Computed values

Q: What does r2SCAN+rVV10//rev-vdW-DF2 give for Ni(CH2CHCH2)Cp adsorbed on Al/Ni-terminated NiAl(110) precovered with 22.4 Ni per nm² (0.94 nm² cell) (remark: the same calculation in rev-vdW-DF2 missed its lab check on clean surfaces; it binds differently on the clean surface)?
A: The E_ads − E_ads(clean surface), positive if weaker is -2.60 eV.

Q: What does RPBE//rev-vdW-DF2 give for Rh(acac)(CO)2 adsorbed on Rh(211) precovered with 5.6 CH3 per nm² (1.78 nm² cell, acac: acetylacetonate) (remark: the same calculation in rev-vdW-DF2 missed its lab check on clean surfaces; an adsorbed state may be short-lived)?
A: The E_ads − E_ads(clean surface), positive if weaker is 2.89 eV.